First-principles data

NiCu2Pt (P4/mmm), on the lattice of NiCu2In / LDA / density of states within about 0.2 eV of the Fermi level: 1.292 states/eV per atom / mean Fermi velocity: 2.654 10⁵ m/s / largest spin moment on one atom: 0.000 μB
CaPb2Cl6 (C2/m) / rVV10 / hole mass (harmonic mean over directions): 2.622 m_e / shear modulus (Hill average): 8.97 GPa / Young's modulus (Hill average): 23.78 GPa / highest zone-centre vibration of the computed cell: 245.2 cm⁻¹ / Poisson's ratio (Hill average): 0.326
AlGeS2 (R-3m), on the lattice of AlSnS2 / HISS / mean Fermi velocity: 7.804 10⁵ m/s
MoPt2Ni (P4/mmm) / PBEsol / volume: 14 Å³ per atom
MgSc2Ag (Fm-3m) / PBEsol / lowest optical phonon at the zone centre (negative if imaginary): 95.98 cm⁻¹ / electron-phonon coupling constant λ: 0.447 / electrons' mean free path at 300 K: 3.275 nm
Ga4PN2Sb (P-4m2) / MACE-MPA-0 (machine-learned potential) (remark: without LO-TO splitting) / highest zone-center phonon: 368 cm⁻¹
FrKCl2 (R-3m) / vdW-DF2 / lowest optical phonon at the zone centre (negative if imaginary): 62.94 cm⁻¹
Hf2SnTiO8 (Cmm2) / PBEsol (remark: without LO-TO splitting) / highest zone-center phonon: 778 cm⁻¹